Calculated properties

Crystal; Space group; Case; Functional; Remark; Result
Co2CuIn; P4/mmm; -; PBEsol+SOC; -; "density of electronic states g(E) within roughly 0.2 eV on either side of the Fermi level 1.513 states/eV per atom; maximum local spin moment 1.404 μB; maximum absolute local orbital moment 0.114 μB"
GaAlNBi; Pmn21; -; optB88-vdW; -; density of electronic states g(E) within roughly 0.2 eV on either side of the Fermi level 0.310 states/eV per atom
BaCaN4; C2; -; WC; -; density of electronic states g(E) within roughly 0.2 eV on either side of the Fermi level 0.441 states/eV per atom
Fe3N2; R-3c; -; AM05; -; density of electronic states g(E) within roughly 0.2 eV on either side of the Fermi level 1.224 states/eV per atom
TaNbMn2Ni4; P4/mmm; ε = +1% along [001], all other strain components zero; PBEsol; -; "density of electronic states g(E) within roughly 0.2 eV on either side of the Fermi level 0.694 states/eV per atom; DOS spin polarization near E_F -30.89 %; maximum local spin moment 2.120 μB; strain-induced change in total energy 1.092 meV per atom; uniaxial stress (+ tensile, − compressive) 3.449 GPa"
alpha-Ta2C; P-3m1; -4.5% biaxial strain in the (10-10) plane, other dimensions held; HSE06; -; density of electronic states g(E) within roughly 0.2 eV on either side of the Fermi level 0.169 states/eV per atom
Ba2Au4Zn3Ga; P-4m2; -; LDA; -; density of electronic states g(E) within roughly 0.2 eV on either side of the Fermi level 0.425 states/eV per atom
La2MnRu3As4; P-4m2; on the lattice of La2MnCo3As4; PBEsol; -; "density of electronic states g(E) within roughly 0.2 eV on either side of the Fermi level 0.781 states/eV per atom; DOS spin polarization near E_F -21.51 %; maximum local spin moment 2.020 μB"
Ru7Al; Fm-3m; -; PBEsol; doubtful; density of electronic states g(E) within roughly 0.2 eV on either side of the Fermi level 1.138 states/eV per atom
TiNiCu2; P21/m; +1% biaxial strain in the (001) plane; SG4; -; density of electronic states g(E) within roughly 0.2 eV on either side of the Fermi level 0.683 states/eV per atom
TiZrVTe6; Cm; (001) biaxial strain, ε = +1.6%; LDA; -; "density of electronic states g(E) within roughly 0.2 eV on either side of the Fermi level 0.733 states/eV per atom; DOS spin polarization near E_F 53.91 %; maximum local spin moment 1.307 μB"
Ca2CuO3; Immm; at 20 GPa; PBEsol; -; density of electronic states g(E) within roughly 0.2 eV on either side of the Fermi level 0.108 states/eV per atom
Ce2Co2SnGeH2; P4mm; -; PBEsol+SOC; -; density of electronic states g(E) within roughly 0.2 eV on either side of the Fermi level 1.690 states/eV per atom
Ba2N; R-3m; -; LDA; -; "density of electronic states g(E) within roughly 0.2 eV on either side of the Fermi level 0.668 states/eV per atom; Fermi velocity averaged over the Fermi surface 2.739 10⁵ m/s"
TaMnPt2; I4/mmm; -; LDA; -; "density of electronic states g(E) within roughly 0.2 eV on either side of the Fermi level 0.612 states/eV per atom; Fermi velocity averaged over the Fermi surface 4.274 10⁵ m/s; DOS spin polarization near E_F -2.11 %; maximum local spin moment 2.349 μB; magnetocrystalline anisotropy energy (positive for an easy axis) -0.595 meV per atom; uniaxial magnetocrystalline anisotropy constant K_u (positive for easy axis) -6.677 MJ/m³"
Hf2OsIn; P4/mmm; -; LDA; doubtful; "density of electronic states g(E) within roughly 0.2 eV on either side of the Fermi level 0.637 states/eV per atom; Fermi velocity averaged over the Fermi surface 3.121 10⁵ m/s"
PtCoCu6; P4/mmm; (001) biaxial strain, ε = +0.8%; LDA; -; "density of electronic states g(E) within roughly 0.2 eV on either side of the Fermi level 0.781 states/eV per atom; DOS spin polarization near E_F -58.70 %; maximum local spin moment 1.351 μB"
Ba2BiPbS6; P4/mmm; -; BLYP; -; density of electronic states g(E) within roughly 0.2 eV on either side of the Fermi level 0.802 states/eV per atom
Mn3Au5; Cmmm; at 6 GPa; r²SCAN; -; "density of electronic states g(E) within roughly 0.2 eV on either side of the Fermi level 0.436 states/eV per atom; DOS spin polarization near E_F -40.47 %; maximum local spin moment 4.330 μB"
SrAg3; Pmmn; -; HSE06; -; "density of electronic states g(E) within roughly 0.2 eV on either side of the Fermi level 0.334 states/eV per atom; energy relative to the R-3m phase -0.44 meV per atom"
TiAg2Al5; I4/mmm; -; BEEF-vdW; -; density of electronic states g(E) within roughly 0.2 eV on either side of the Fermi level 0.278 states/eV per atom
GaSb2Se; R3m; applied [0001]–[11-20] shear of +5.4%; HSE06+D3(BJ); -; "density of electronic states g(E) within roughly 0.2 eV on either side of the Fermi level 0.297 states/eV per atom; Fermi velocity averaged over the Fermi surface 6.812 10⁵ m/s"
TaMo7; P4/mmm; uniaxial [110] strain of -0.8%; BLYP; doubtful; density of electronic states g(E) within roughly 0.2 eV on either side of the Fermi level 0.550 states/eV per atom
NbMo2Se4Te2; P3m1; -; LDA; -; density of electronic states g(E) within roughly 0.2 eV on either side of the Fermi level 0.466 states/eV per atom